{"compound": "gas-phase dissociative ionization e⁻ + GaHMeCl → GaHCl + CH3⁺ + 2 e⁻", "method": "B2GP-PLYP-D3(BJ)//ωB97X-D3(BJ)", "remark": "not checked against measurements", "0 K thermochemical limit for the reaction [eV]": 12.93}
{"compound": "gas-phase dissociative electron attachment e⁻ + Ni(MeCp)(allyl) → Ni(MeCp) + allyl⁻", "method": "ωB97M-V//ωB97X-D3(BJ)", "remark": "not checked against measurements", "0 K thermochemical limit for the reaction [eV]": 2.42}
{"compound": "gas-phase dissociative electron attachment e⁻ + SnCl2(OEt) → SnCl2 + OEt⁻", "method": "PBE0-D3(BJ)//ωB97X-D3(BJ)", "remark": "not checked against measurements", "0 K thermochemical limit for the reaction [eV]": -0.22}
{"compound": "gas-phase DEA channel SnF4(AsH3) + e⁻ → SnF3(AsH3)⁻ (as loosely bound fragments) + F", "method": "PBE0-D3(BJ)//ωB97X-D3(BJ)", "remark": "not checked against measurements", "0 K thermochemical limit for the reaction [eV]": 0.60}
{"compound": "the gas-phase ion-pair formation e⁻ + InH(OtBu) → InH⁻ + OtBu⁺ (rearranged) + e⁻", "method": "ωB97M-V//ωB97X-D3(BJ)", "remark": "not checked against measurements", "0 K thermochemical limit for the reaction [eV]": 7.47}
{"compound": "gas-phase dissociative electron attachment e⁻ + NEt3 → CH3CHN(CH2CH3)2 + H⁻", "system": "parent molecule: triethylamine", "method": "PBE0-D3(BJ)//ωB97X-D3(BJ)", "remark": "not checked against measurements", "0 K thermochemical limit for the reaction [eV]": 3.03}
{"compound": "gas-phase dissociative ionization e⁻ + InH(NMe3) → In(NMe3) + H⁺ + 2 e⁻", "method": "B2GP-PLYP-D3(BJ)//ωB97X-D3(BJ)", "remark": "not checked against measurements", "0 K thermochemical limit for the reaction [eV]": 16.08}
{"compound": "the gas-phase dissociative electron attachment e⁻ + PMe2(OtBu) → PMe2⁻ + OtBu", "method": "PBE0-D3(BJ)//ωB97X-D3(BJ)", "remark": "not checked against measurements", "0 K thermochemical limit for the reaction [eV]": 2.99}
{"compound": "the gas-phase dissociative electron attachment e⁻ + Ga(AsH3) → Ga⁻ + AsH3", "method": "PBE0-D3(BJ)//ωB97X-D3(BJ)", "remark": "not checked against measurements; an atom's spin-orbit lowering may be too small", "0 K thermochemical limit for the reaction [eV]": -0.08}
{"compound": "dissociative ionization of gas-phase MoO2Cl2 by electron impact to give MoOCl2⁺ + O + 2e⁻", "method": "PBE0-D3(BJ)//ωB97X-D3(BJ)", "remark": "not checked against measurements", "0 K thermochemical limit for the reaction [eV]": 15.06}
{"compound": "gas-phase ion-pair formation e⁻ + GaMe3(SMe2) → GaMe2(SMe2)⁺ + CH3⁻ + e⁻", "method": "r2SCAN-D4//ωB97X-D3(BJ)", "remark": "not checked against measurements", "0 K thermochemical limit for the reaction [eV]": 8.11}
{"compound": "gas-phase dissociative electron attachment e⁻ + Ir(cod) → Ir⁻ + cod", "system": "cod: 1,5-cyclooctadiene", "method": "PBE0-D3(BJ)//ωB97X-D3(BJ)", "remark": "not checked against measurements", "0 K thermochemical limit for the reaction [eV]": 1.89}
{"compound": "gas-phase electron-impact dissociative ionization WF5(OH) + e⁻ → F⁺ + WF4(OH) + 2e⁻", "method": "PBE0-D3(BJ)//ωB97X-D3(BJ)", "remark": "not checked against measurements", "0 K thermochemical limit for the reaction [eV]": 22.14}
{"compound": "gas-phase ion-pair formation e⁻ + Ni(CO)3(OH2) → Ni(CO)2(OH2)⁻ (as loosely held pieces) + CO⁺ + e⁻", "method": "r2SCAN-D4//ωB97X-D3(BJ)", "remark": "not checked against measurements; the double hybrid and the other functionals disagree", "0 K thermochemical limit for the reaction [eV]": 14.68}
{"compound": "gas-phase dissociative electron attachment e⁻ + MoOCl(OMe) → MoCl(OMe)⁻ + O", "method": "CCSD(T)//ωB97X-D3(BJ)", "remark": "not checked against measurements; a large triples correction", "0 K thermochemical limit for the reaction [eV]": 5.35}
{"compound": "gas-phase ion-pair formation e⁻ + SiI(OMe) → SiI⁺ + OCH3⁻ + e⁻", "method": "CCSD(T)//ωB97X-D3(BJ)", "remark": "not checked against measurements", "0 K thermochemical limit for the reaction [eV]": 10.32}
{"compound": "gas-phase ion-pair formation e⁻ + TaCl(OMe) → TaCl⁻ + OCH3⁺ (rearranged) + e⁻", "method": "B2GP-PLYP-D3(BJ)//ωB97X-D3(BJ)", "remark": "not checked against measurements; a ground state's spin is unsure", "0 K thermochemical limit for the reaction [eV]": 11.59}
{"compound": "dissociative electron attachment to gas-phase CF2Cl yielding Cl⁻ and CF2", "method": "CCSD(T)//ωB97X-D3(BJ)", "remark": "not checked against measurements", "0 K thermochemical limit for the reaction [eV]": -1.55}
{"compound": "the gas-phase dissociative electron attachment e⁻ + In(CH2tBu)Cl2 → In(CH2tBu)Cl⁻ + Cl", "method": "r2SCAN-D4//ωB97X-D3(BJ)", "remark": "not checked against measurements", "0 K thermochemical limit for the reaction [eV]": 1.90}
{"compound": "ionizing electron–V(NH2) collision yielding NH2⁺ + V + 2e in the gas phase", "method": "r2SCAN-D4//ωB97X-D3(BJ)", "remark": "not checked against measurements; a ground state's spin is unsure", "0 K thermochemical limit for the reaction [eV]": 15.04}
{"compound": "gas-phase dissociative electron attachment e⁻ + PH(iPr) → PH + iPr⁻", "method": "CCSD(T)//ωB97X-D3(BJ)", "remark": "not checked against measurements", "0 K thermochemical limit for the reaction [eV]": 2.87}
{"compound": "gas-phase dissociative ionization e⁻ + PGMEA → CH3OCH2C(CH3)OC(O)CH3 + H⁺ + 2 e⁻", "system": "parent molecule: 1-methoxy-2-propyl acetate", "method": "B2GP-PLYP-D3(BJ)//ωB97X-D3(BJ)", "remark": "this method's mean absolute error is over its lab check's limit", "0 K thermochemical limit for the reaction [eV]": 17.69}
{"compound": "the gas-phase dissociative ionization e⁻ + GeEtCl2 → GeEtCl⁺ + Cl + 2 e⁻", "method": "r2SCAN-D4//ωB97X-D3(BJ)", "remark": "not checked against measurements", "0 K thermochemical limit for the reaction [eV]": 11.18}
{"compound": "gas-phase dissociative electron attachment e⁻ + C5Me5H → C9H13⁻ (SMILES CC1=C(C)C(C)=C(C)[CH]1) + CH3", "system": "parent molecule: pentamethylcyclopentadiene", "method": "ωB97M-V//ωB97X-D3(BJ)", "remark": "not checked against measurements", "0 K thermochemical limit for the reaction [eV]": 1.58}